Calculated properties

orthorhombic LuPSe (Pnma)
functional: r2SCAN
net moment: 0.00 μB per atom